Q: What does MN15 give for CdHg2ZnS4 (P1) (remark: doubtful: it includes the strain energy of another functional's geometry)?
A: The relative energy E_rel (reference: I-42m ordering) is 6.213 meV atom⁻¹.

Task: estimate the HSE12 result for MgGa2Te4 (C2) (remark: doubtful: it includes the strain energy of another functional's geometry).
Answer: relative energy E_rel (reference: I-42m ordering) -25.55 meV atom⁻¹

Q: What does LC-ωPBE give for MgGa2SiAs4 (C2) (remark: doubtful: it includes the strain energy of another functional's geometry)?
A: The relative energy E_rel (reference: I-42m ordering) is 29.65 meV atom⁻¹.

Task: estimate the MS-B86bl result for Au2CuAlTe4 (Aem2) (remark: doubtful: it includes the strain energy of another functional's geometry).
Answer: relative energy E_rel (reference: I-42m ordering) 6.169 meV atom⁻¹

Task: estimate the revPBE0 result for Cu2ZnZrSe4 (Aem2) (remark: doubtful: it includes the strain energy of another functional's geometry).
Answer: relative energy E_rel (reference: I-42m ordering) 78.28 meV atom⁻¹

Task: estimate the PET-OMat-S (machine-learned potential) result for Mg4SSe2Te (C2).
Answer: relative energy E_rel (reference: I-42m ordering) 5.167 meV atom⁻¹

Task: estimate the r²SCAN result for Cu2CdSnTe4 (I-4).
Answer: relative energy E_rel (reference: I-42m ordering) 3.428 meV atom⁻¹

Task: estimate the r2SCAN0 result for Cu2InAlSe4 (C2) (remark: doubtful: it includes the strain energy of another functional's geometry).
Answer: relative energy E_rel (reference: I-42m ordering) -2.248 meV atom⁻¹

Task: estimate the PET-OMat-S (machine-learned potential) result for MgCu2GeTe4 (Amm2).
Answer: relative energy E_rel (reference: I-42m ordering) 39.11 meV atom⁻¹

Task: estimate the HSE result for SrPbSn2O6 (P42/mcm).
Answer: relative energy E_rel (reference: I-42m ordering) 1.563 meV atom⁻¹

Q: What does HSE give for MgGa2GeN4 (Pmm2)?
A: The relative energy E_rel (reference: I-42m ordering) is 64.67 meV atom⁻¹.

Q: What does PET-MAD-S 1.6 (machine-learned potential) give for BeCu2ZrS4 (C2)?
A: The relative energy E_rel (reference: I-42m ordering) is 3.048 meV atom⁻¹.

Q: What does r²SCAN give for ZnIn2SnSb4 (Pmm2)?
A: The relative energy E_rel (reference: I-42m ordering) is 18.57 meV atom⁻¹.

Task: estimate the HSE result for NaMg2InSe4 (Aem2) (remark: doubtful: it includes the strain energy of another functional's geometry).
Answer: relative energy E_rel (reference: I-42m ordering) 22.90 meV atom⁻¹

Q: What does GAM give for AgHg2InSe4 (P1)?
A: The relative energy E_rel (reference: I-42m ordering) is 4.794 meV atom⁻¹.

Task: estimate the BEEF-vdW result for Cu2HgSnTe4 (Ama2).
Answer: relative energy E_rel (reference: I-42m ordering) 11.21 meV atom⁻¹